Simulation summary

Task: estimate the r2SCAN+rVV10 shifted to the HSE06 gap result for Ba₆Bi₃As (space group P2₁/c).
Answer: theoretical absorption onset relative to the band gap 0.17 eV, energy at which direct absorption first reaches 10 per micrometre 1.74 eV, direct optical absorption coefficient α at λ = 589 nm 30 per μm and limiting efficiency of a 0.5-micrometre-thick solar cell based on the direct absorption spectrum 26.8 %